Simulation summary

[DFT-PBEsol] SrCa2Zr3N6 (space group C2/m) (remark: doubtful): static dielectric constant = 105.1
[DFT-PBEsol] CsInBr3 (space group Imm2): static dielectric constant = 5.6
[DFT-PBEsol] Ba2CuAgCd2S5 (space group Cm) (remark: doubtful): static dielectric constant = 16.0
[DFT-PBEsol] tetragonal CdBeGe2P4 (space group I-4, No. 82) (remark: doubtful): static dielectric constant = 13.7
[DFT-r2SCAN] KAgO2 (space group Cmcm): static dielectric constant = 6.5
[DFT-PBEsol] cubic AlSr2AsO6 (space group Fm-3m, No. 225), ε_[111] = -1%, uniaxial: static dielectric constant = 17.3
[DFT-PBEsol] monoclinic Be2LiNa3S4 (space group Cm, No. 8): static dielectric constant = 12.1
[r2SCAN+D3(BJ)] Rb2P5N (space group Fmmm) (remark: doubtful): static dielectric constant = 7.5
[r2SCAN+D3(BJ)] Mg5STe4 (space group I-4m2): static dielectric constant = 7.2
[DFT-r2SCAN] triclinic CdZn3O2SeS (space group P1, No. 1) (remark: doubtful): static dielectric constant = 11.0
[DFT-PBEsol] hexagonal TaLiO2 (space group P6_3/mmc, No. 194): static dielectric constant = 13.9
[DFT-r2SCAN] tI16-B2CO: static dielectric constant = 13.2
[DFT-PBEsol] rhombohedral TiAg3LiSeS3 (space group R3m, No. 160) (remark: doubtful: two programs disagree under PBEsol): static dielectric constant = 12.7
[r2SCAN+D3(BJ)-ATM] Sr2AlNbO6 (space group Fm-3m), -0.8% uniaxial strain along [110]: static dielectric constant = 24.4 [experiment: unstrained Sr2AlNbO6 (Fm-3m): static permittivity 31 (ceramic, microwave frequency)]
[DFT-r2SCAN] orthorhombic ZnAuCsSe2 (space group Cmme, No. 67), +1.12% shear, axes [001] and [100]: static dielectric constant = 9.6
[DFT-r2SCAN] tetragonal ZrRb2Br6 (space group I4/m, No. 87): static dielectric constant = 7.6
[DFT-PBEsol] trigonal Si3P4 (space group P31c, No. 159) (remark: doubtful): static dielectric constant = 17.8
[DFT-r2SCAN] monoclinic K3BrCl2F6 (space group C2/m, No. 12): static dielectric constant = 5.6
[DFT-PBEsol] monoclinic PtPdRb4Se4 (space group C2/m, No. 12) (remark: doubtful): static dielectric constant = 9.9
[DFT-r2SCAN] tetragonal Rb2SeI4 (space group I4/mmm, No. 139), lattice parameters set to K2SeI4 values: static dielectric constant = 7.4
[DFT-r2SCAN] CsCuClI (space group Cmcm): static dielectric constant = 6.4
[r2SCAN+D3(BJ)] cubic Ra2NaO6Cl (space group Fm-3m, No. 225): static dielectric constant = 12.2
[DFT-PBEsol] LiAgGa2Se3Te (space group P1), on the lattice of LiAgAl2Se3Te (remark: doubtful): static dielectric constant = 10.8
[DFT-PBEsol] trigonal LaCsSe2O8 (space group P-3m1, No. 164), lattice parameters set to CsLaS2O8 values: static dielectric constant = 7.0